Computed values

rMS-RPBEl gives trigonal VTi3S4Te4 (P3m1, #156) (remark: doubtful: it includes the strain energy of another functional's geometry) a formation energy per atom of -0.90 eV atom⁻¹.

PET-OMat-S (machine-learned potential) predicts that PbCd5Se4Te2 (P3m1) has a formation energy per atom of -0.52 eV atom⁻¹.

DFT (r2SCAN) predicts that orthorhombic ZnPb4SeTe4 (Imm2, #44) has a formation energy per atom of -0.32 eV atom⁻¹.

hybrid DFT (HSE06) gives orthorhombic Mg5HgSTe5 (Pmm2, #25) a formation energy per atom of -0.96 eV atom⁻¹.

DFT-PBEsol gives V4Cu5O12 (C2/c) (remark: doubtful) a formation energy per atom of -1.60 eV atom⁻¹.

MACE-MPA-0 (machine-learned potential) predicts that cubic PtO (F-43m, #216) has a formation energy per atom of 0.47 eV atom⁻¹. Experimentally, PtO (P42/mmc) has a formation enthalpy of -71.18 kJ/mol, or -0.3689 eV/atom (298 K).

DFT (LDA) predicts that trigonal Ni2Au (P-3m1, #164) has a formation energy per atom of 0.25 eV atom⁻¹.

DFT (LDA) predicts that monoclinic KHf2PbO6 (C2/c, #15) (remark: doubtful: it includes the strain energy of another functional's geometry) has a formation energy per atom of -2.83 eV atom⁻¹.

hybrid DFT (HSE06) gives NaLiWO4 (I-4) a formation energy per atom of -2.17 eV atom⁻¹.

MACE-MPA-0 (machine-learned potential) predicts that TaPt6Ga (Amm2) has a formation energy per atom of -0.61 eV atom⁻¹.

DFT (r2SCAN) predicts that Sr2IrGe (R3m) has a formation energy per atom of -0.55 eV atom⁻¹.

DFT (LDA) gives C18H10Br2N2 (P21/c) (remark: doubtful: it includes the strain energy of another functional's geometry) a formation energy per atom of -0.05 eV atom⁻¹.